DFT results

DFT-PBEsol run on Ag6TeSe5 (space group P3m1), ε_[0001] = +0.75%, uniaxial finished: volume per atom = 24.9 Å³/atom
PBE+D3(BJ) run on VPtTe4 (space group C2/m), -2.25% uniaxial strain along [001], other dimensions held finished: total magnetic moment per atom = 0.24 μB/atom
DFT-PBEsol run on Ga2AlAs3 (space group Imm2), (001) plane strained biaxially by -0.8% (remark: without LO-TO splitting) finished: ω_max(Γ) = 361 cm⁻¹
DFT-PBE run on ordered Al0.5Ga1.5O3 (space group Cm) finished: electron band mass = 0.26 m0
DFT (LDA) run on As, sheet, uniaxial strain of +3% in the sheet plane, transverse to the shortest primitive vector finished: strain energy = 1.439 meV atom⁻¹, uniaxial stress (tension positive) = 0.385 N/m, harmonic average of the effective mass of holes over crystal directions = 0.070 m0
DFT-PBEsol run on AuAlF4 (space group Cmmm), on the lattice of AgAlF4 finished: calculated VBM–CBM gap = 0.53 eV
PBE0 run on thiospinel ZnCr2S4, ε_[001] = -1.5%, uniaxial finished: calculated VBM–CBM gap = 2.35 eV
PET-OMat-S (machine-learned potential) run on Pb3CdSeTe3 (space group Pmmm), -1.2% uniaxial strain along [010] (remark: without LO-TO splitting) finished: ω_max(Γ) = 119 cm⁻¹
optB88-vdW run on AlB2-type HfB2, ε_[0001] = +1.6%, uniaxial (remark: without LO-TO splitting) finished: ω_max(Γ) = 802 cm⁻¹
vdW-DF-cx run on rock-salt RbH, (001) plane strained biaxially by +0.75% finished: harmonic average of the effective mass of holes over crystal directions = 0.924 m0, strain energy = 0.303 meV atom⁻¹, ⟨σ∥⟩ (tension positive) = 0.219 GPa
DFT-PBE run on Os2B3C (space group Pmn21), at 12 GPa finished: volume per atom = 8.8 Å³/atom
DFT-PBEsol run on vacancy-ordered double perovskite Cs2PdCl6, at the lattice parameters of Cs2PdBr6 finished: mean NN distance = 2.637 angstrom, average distance from the Cl site to the atoms in its nearest-neighbour shell = 2.319 angstrom
PBE+D3 run on SrCaO2 (space group P-6m2), +2% uniaxial strain along [1-100] finished: harmonic average of the effective mass of holes over crystal directions = 0.797 m0, strain energy = 2.627 meV atom⁻¹, stress along the uniaxial loading direction (positive for tension) = 2.690 GPa
DFT-PBEsol run on SnZn3O4 (space group P3m1) (remark: without LO-TO splitting) finished: ω_max(Γ) = 537 cm⁻¹
PET-MAD-S 1.6 (machine-learned potential) run on LaY4N5 (space group R-3m), +2% biaxial strain in the (0001) plane finished: volume per atom = 15.9 Å³/atom
DFT-PBEsol run on InAlO3 (space group R3m), biaxially strained by -3% in the (11-20) plane, cell otherwise fixed finished: electron band mass = 0.28 m0
PET-OMAD-S (machine-learned potential) run on Al3InN4 (space group Pm-3m) finished: volume per atom = 9.6 Å³/atom
revTPSS run on B2 NbRu (space group Pm-3m) finished: ΔEf = -0.17 eV per atom
rev-vdW-DF2 run on InScAsI (space group P-6m2), at 2 GPa finished: volume change = -9.751 %
DFT-PBE run on ordered Ta0.5Nb0.5MoP2 (space group Pmm2) finished: crystal density = 8.027 g/cc, mean NN distance = 2.495 angstrom, lattice constant a = 3.254 angstrom, b lattice parameter = 3.288 angstrom, lattice parameter c = 11.40 angstrom, mean Nb-site bond distance (CN = 6) = 2.513 angstrom
PW91 run on C54 TiSi2 (space group Fddd) finished: N(E) within ~0.2 eV of EF = 0.374 states/eV per atom
PET-OMat-S (machine-learned potential) run on cubic double perovskite Sr2CdWO6 (space group Fm-3m) finished: volume per atom = 14.5 Å³/atom
DFT-PBEsol run on CsPbCl2Br (space group P4/mmm), ε_[100] = -2%, uniaxial finished: lattice parameter c = 5.915 angstrom, crystal density = 4.444 g/cc, mean NN distance = 3.043 angstrom, distance from bromine to the closest atom in its first coordination shell = 2.958 angstrom, distance from bromine to the furthest atom in its first coordination sphere = 2.958 angstrom, mean transverse strain ε_trans = 0.254 %
DFT-PBE run on La2RuAlO6 (space group Fm-3m) finished: total magnetic moment per atom = 0.09 μB/atom
PET-OMat-S (machine-learned potential) run on Sc5Al2N7 (space group C2/m) finished: ΔEf = -1.68 eV per atom
DFT-r2SCAN run on ordered Sn0.5Si1.5GeC (space group Pmm2), (001) plane strained biaxially by +3% finished: volume per atom = 17.2 Å³/atom
PBE+D3(BJ) run on ScB7N8 (space group Imm2) finished: volume per atom = 9.4 Å³/atom
WC run on Bi2O2Se (space group I4/mmm) finished: calculated direct band gap = 1.444 eV
DFT-PBE run on W2Ni3Si (space group P63/mmc), ε_[0001] = -1.5%, uniaxial finished: mean transverse strain ε_trans = 0.415 %
DFT-PBEsol run on Ge2N2O (space group Cmc21), ε_[001] = -1%, uniaxial finished: electron band mass = 0.32 m0
DFT (LDA) run on ordered Ba0.5Sr0.5TiO3 (space group Pmm2), ε_[001] = +0.8%, uniaxial finished: electron band mass = 0.64 m0
PET-OMat-S (machine-learned potential) run on Sc2In2YN5 (space group R3m) finished: bulk modulus B = 169 GPa